Calculated properties

At the HSE06 hybrid DFT level, GaAl3Sb4 (Pmn21) shows a computed band gap E_g of 1.34 eV. At the r2SCANh level, Bi4Ge5O14(BO3)F (P1) shows a computed band gap E_g of 4.69 eV. At the DD-r2SCANH with spin-orbit coupling level, tetragonal GaSrNaTeO6 (I-4, #82) shows a computed band gap E_g of 3.83 eV. According to r2SCAN meta-GGA, orthorhombic ScLaSe2S (Pnma, #62) has a computed band gap E_g of 1.65 eV. At the G0W0 with spin-orbit coupling level, tetragonal Cd3Mg2TeSe4 (I-4m2, #119) shows a computed band gap E_g of 2.34 eV. According to HSE06 hybrid DFT, monoclinic NaOH·H2O (P2_1/c, #14) has a computed band gap E_g of 5.99 eV. At the HSE06 hybrid DFT level, trigonal VAl38N39 (P31m, #157) shows a computed band gap E_g of 2.37 eV. According to r2SCAN meta-GGA, hexagonal Nb3Ga2O8 (P6_3mc, #186) has a computed band gap E_g of 0.00 eV.